crystal & space group & case & functional & remark & interatomic distance d_Al–O from the defect Al, averaged over 3 adjacent O atoms [angstrom] & total spin magnetic moment [μ_B] \\
\hline
cubic Sc2O3 & - & vacancy–Al complex (V_{O}–Al_{Sc}), charge state +2, C1 symmetry & r2SCAN & the structure may be metastable in r2SCAN & 1.872 & 0 \\
HfSiO4 & I41/amd & vacancy–Al complex (V_{O}–Al_{Si}), defect charge +1, Cs point symmetry & r2SCAN & - & 1.709 & 0 \\